First-principles data

Crystal, Space group, System, Functional, Lowest zone-centre optic mode frequency (negative when imaginary) [cm-1]
PdSe2F, "C222_1, No. 20", under uniaxial strain of +1% in the [100] direction, MACE-MPA-0 (machine-learned potential), 40.69